| formula | case | method | remark | result |
|---|---|---|---|---|
| OH-terminated amorphous Al2O3 (7.2 OH nm⁻²) | F atom (bonded to C, and to Al of the surface) of intact adsorbed CH3F, adsorbed at an areal density of 0.90/nm² | PBEsol ΔSCF on r2SCAN+rVV10 geometries | its lab check passed, but had no case like this; one small patch, and a learned potential made the glass; the surface is metastable, as it has a lower form | F 1s binding energy (referenced to the vacuum level of the adsorbate-free surface, calibrated to one measured line) 693.27 eV |
| scission of surface-bound HCOOH into surface-bound HCO and OH on Mo(110) predosed with F to 10.7 atoms/nm² | lateral cell area: 1.12 nm² | rev-vdW-DF2 | the layer has a lower arrangement that the search missed; the barrier may be too high, as the path starts above the reactants' lowest state; the layer rearranges into a higher form than its reference, and a lower one may exist | C–O distance in the transition state, breaking bond 1.82 Å; imaginary frequency of the transition state (magnitude, rigid slab) 315 cm^-1; net atomic Bader charges summed over the adsorbate in the transition state -0.83 e; ΔZPE‡ (forward) -0.05 eV |
| ion-pair production in the gas phase (e + CoF(OH) → Co(OH)⁺ + F⁻ + e) | - | PBE0-D3(BJ)//ωB97X-D3(BJ) | not checked against measurements | thermodynamic threshold energy at 0 K 9.99 eV |
| monoclinic hafnium(IV) oxide | interstitial Ag, overall spin moment 1 μB when the defect charge is 0, 0 μB when it is -1 | HSE | one charge is never the lowest (negative U) | (1-/0) charge transition level above the VBM 4.61 eV; (1-/0) charge transition level below the CBM 1.11 eV |